First-principles data

According to r2SCAN+rVV10, Li2CdSe2 [#156] has a cooling rate of a hot electron by polar phonons of 2.039 eV/ps, a time between a hot electron's emissions of polar phonons of 11.8 fs, a mass of a hot electron of 0.186 mₑ, a cooling rate of a hot hole by polar phonons of 4.891 eV/ps, a time between a hot hole's emissions of polar phonons of 5.0 fs and a mass of a hot hole of 1.065 mₑ.
According to r²SCAN, NaIrS2 [#160] has a cooling rate of a hot electron by polar phonons of 0.734 eV/ps, a time between a hot electron's emissions of polar phonons of 25.0 fs, a mass of a hot electron of 0.416 mₑ, a cooling rate of a hot hole by polar phonons of 1.256 eV/ps, a time between a hot hole's emissions of polar phonons of 14.5 fs and a mass of a hot hole of 1.117 mₑ.